Simulation summary

NaCl-type barium monotelluride, +1.5% biaxial strain in the (110) plane
functional: PET-OMat-S (machine-learned potential)
strain energy: 3.139 meV/atom
mean in-plane stress σ_∥ (positive = tensile): 0.741 GPa